Simulation summary

Within r2SCAN meta-GGA, ruthenium-vacancy-assisted migration of ruthenium-site chromium in hcp ruthenium metal (space group P6<sub>3</sub>/mmc) (path: the lowest for long-range travel) (remark: a rival form or path lies close; the same calculation in PBEsol missed its lab check) is found to have a migration volume (positive if pressure raises the barrier) of 1.9 Å^3, a rate of change of the diffusion barrier with equibiaxial tensile strain in the (001) plane of -62 meV/%, a minimum strain derivative of the migration barrier over orientations, uniaxial stress along [100] (tensile strain positive) of -53 meV/% and a largest (most positive) strain coefficient of the migration energy among orientations, under uniaxial tension along [100] of 20 meV/%.

Within r2SCAN meta-GGA, platinum hopping between interstitial positions in monoclinic gallium(III) oxide (path: the lowest for long-range travel along one line, charge +2) (remark: a rival form or path lies close; not checked against measurements) is found to have a migration volume (positive if pressure raises the barrier) of 0.3 Å^3, a rate of change of the diffusion barrier with equibiaxial tensile strain in the (001) plane of -38 meV/% and a strain derivative of the migration barrier for uniaxial stress along [100] (tensile strain positive) of 41 meV/%.

Within r2SCAN meta-GGA, antimony hopping between interstitial positions in 4H-silicon carbide (path: the lowest for long-range travel within one plane, charge +3) (remark: a rival form or path lies close; not checked against measurements) is found to have a migration volume (positive if pressure raises the barrier) of 2.1 Å^3, a rate of change of the diffusion barrier with equibiaxial tensile strain in the (001) plane of -113 meV/%, a minimum strain derivative of the migration barrier over orientations, uniaxial stress along [100] (tensile strain positive) of -93 meV/% and a largest (most positive) strain coefficient of the migration energy among orientations, under uniaxial tension along [100] of 50 meV/%.

Within r2SCAN meta-GGA, helium hopping between interstitial positions in ordered Hf<sub>0.5</sub>Zr<sub>0.5</sub>O<sub>2</sub> (space group Pc) (an ordered alloy, path: the lowest for long-range travel within one plane, charge 0) (remark: a rival form or path lies close; not checked against measurements) is found to have a migration volume (positive if pressure raises the barrier) of -2.1 Å^3, a rate of change of the diffusion barrier with equibiaxial tensile strain in the (001) plane of 123 meV/% and a strain derivative of the migration barrier for uniaxial stress along [100] (tensile strain positive) of -1 meV/%.